Calculated properties

## Ge5As2Te8 (C2/m)
r²SCAN+rVV10 results
electrons per atom (filled shells, As 4p): 3.1
band centre from the Fermi level (filled shells, As 4p): -3.90 eV
electrons per atom (filled shells, Te 5s): 1.8
band centre from the Fermi level (filled shells, Te 5s): -11.27 eV
electrons per atom (filled shells, Te 5p): 4.1
band centre from the Fermi level (filled shells, Te 5p): -2.95 eV

## GaNiNb4 (P4/mcc, No. 124)
DFT-r2SCAN results
volume: 16.4 Å³ per atom

## Pd2YSb (Fm-3m, No. 225)
DFT-r2SCAN results
nearest neighbours (Pd–Sb): 2.93 Å
nearest neighbours (Y–Pd): 2.93 Å

## InSbSe4 (P2/m, No. 10)
r²SCAN+rVV10 results
mean Bader basin volume (In): 16.4 Å³
mean Bader basin volume (Sb): 18.3 Å³
mean Bader basin volume (Se): 30.3 Å³

## SmRbS4 (P4/nbm, No. 125)
r²SCAN+rVV10 results
mean electron effective mass: 0.61 electron masses

## C5H9BrI5N5O (P-1, No. 2)
r²SCAN+rVV10 results
nearest neighbours (H–O): 0.97 Å
nearest neighbours (H–N): 1.02 Å
nearest neighbours (C–H): 1.08 Å
nearest neighbours (C–N): 1.31 Å
nearest neighbours (H–Br): 2.15 Å
nearest neighbours (I–I): 2.81 Å

## ReCe2C2 (Pnma, No. 62)
DFT-r2SCAN results
nearest neighbours (Re–C): 1.95 Å
nearest neighbours (Ce–C): 2.58 Å

## IrBiCa2O6 (R-3, No. 148)
r²SCAN shifted to the HSE06 gap results
refractive index at 589 nm (across c): 2.13
refractive index at 589 nm (along c): 2.10

## Ga2Cr3TaC2 (P3m1, No. 156)
DFT-r2SCAN results
net magnetic moment: 0.18 μB per atom

## Rh4SiP (R-3m, No. 166)
DFT-r2SCAN results
field gradient Vzz (Si): 0.28 ×10²¹ V/m²
field gradient's asymmetry (Si): 0.00
field gradient Vzz (P): -0.89 ×10²¹ V/m²
field gradient's asymmetry (P): 0.00

## Ir6MnV (P4/mmm, No. 123)
DFT-r2SCAN results
electrons per atom (filled shells, V 3d): 3.8
band centre from the Fermi level (filled shells, V 3d): -2.46 eV
electrons per atom (filled shells, Mn 3d): 5.6
band centre from the Fermi level (filled shells, Mn 3d): -2.91 eV
electrons per atom (filled shells, Ir 5d): 7.9
band centre from the Fermi level (filled shells, Ir 5d): -3.57 eV

## Pd2InSb (P21/c)
DFT-r2SCAN results
quadrupole coupling size (Sb): 123 MHz
highest NQR line (Sb): 36.0 MHz